Calculated properties

Formula & Case & Method & Remark & ⁶⁷Zn quadrupolar coupling constant C_Q [MHz] & Quadrupolar asymmetry parameter η$_Q$ \\
\hline
amorphous InGaZnO$_4$ & Zn atom (bonded to 4 O; 3.84 Å from the defect) at an O vacancy (charge +2; the missing O was bonded to 2 Ga and 1 Zn; nearest metals Zn at 1.8 Å, Ga at 2.2 Å, Ga at 2.3 Å, Zn at 2.9 Å and Zn at 3.4 Å) & r2SCAN & such values missed their lab check; a learned potential made the glass & 24.3 & 0.73 \\